Calculations on a ferroelectric Pca2_1 Hf₀.₅Zr₀.₅O₂(001) film sandwiched between W(111) electrodes under short-circuit conditions (t_FE = 8 cation layers, cation-ordered, W (bcc) strained to the FE, abrupt interfaces, single domain, P referenced to Fm-3m fluorite) with PBEsol with a finer k-mesh on r²SCAN+rVV10 geometries (remark: the same calculation in HSE06 missed its lab check; the electrode is strained by up to 6.7%) yield an electron barrier (interface that the polarization points away from) of 1.32 eV, an electron barrier (interface that the polarization points toward) of 1.89 eV, a hole barrier (interface that the polarization points away from) of 2.75 eV and a hole barrier (interface that the polarization points toward) of 2.17 eV.

Calculations on a shorted capacitor of polar (Pca21) Hf0.5Zr0.5O2 (001) between Mo(110) electrodes (8 cation planes thick, ordered alloy, bcc Mo strained to fit the film, abrupt single-domain model, polarization counted from cubic fluorite, with Y in place of all the outermost cations and 1/2 O removed for each outermost cation at its top interface, polarized away from the top interface) with PBEsol with a finer k-mesh on r²SCAN+rVV10 geometries (remark: the same calculation in HSE06 missed its lab check) yield an electron barrier (interface that the polarization points away from) of 2.68 eV, an electron barrier (interface that the polarization points toward) of 1.13 eV, a hole barrier (interface that the polarization points away from) of 1.33 eV and a hole barrier (interface that the polarization points toward) of 2.88 eV.

Calculations on a shorted capacitor of wurtzite Al0.67Sc0.33N (0001) between Pt(111) electrodes (8 cation planes thick, ordered alloy with zigzag chains of the rarer cation, at -2% biaxial strain, fcc Pt strained to fit the film, abrupt single-domain model) with TASK on r²SCAN+rVV10 geometries (remark: the same calculation in HSE06 missed its lab check) yield an electron barrier (interface that the polarization points away from) of 2.60 eV, an electron barrier (interface that the polarization points toward) of 3.02 eV, a hole barrier (interface that the polarization points away from) of 1.68 eV and a hole barrier (interface that the polarization points toward) of 1.26 eV.

Calculations on an orthorhombic (Pca2_1) Hf₀.₅Zr₀.₅O₂(001) ferroelectric capacitor with Ti-terminated TiN(111) electrodes at zero bias (8 cation layers thick, ordered alloy, rock-salt TiN strained to match the film, abrupt interfaces, single domain, polarization referenced to cubic fluorite, 1/2 extra N per outermost cation at the top interface, polarization pointing toward that interface) with r²SCAN+rVV10 (remark: the same calculation in HSE06 missed its lab check; a band edge is near the Fermi level in r2SCAN+rVV10, so carriers may spill into the film) yield an electron barrier (interface that the polarization points away from) of 0.83 eV, an electron barrier (interface that the polarization points toward) of 0.30 eV, a hole barrier (interface that the polarization points away from) of 3.75 eV and a hole barrier (interface that the polarization points toward) of 4.28 eV.

With LDA on r²SCAN+rVV10 geometries, we obtain for a shorted capacitor of tetragonal (P4mm) PbTiO3 (001) between Pt(001) electrodes (17 cation planes thick, ending in PbO, at -2% biaxial strain, fcc Pt strained to fit the film, abrupt single-domain model) (remark: the same calculation in HSE06 missed its lab check) an electron barrier (interface that the polarization points away from) of 1.27 eV, an electron barrier (interface that the polarization points toward) of 0.65 eV, a hole barrier (interface that the polarization points away from) of 0.40 eV and a hole barrier (interface that the polarization points toward) of 1.02 eV.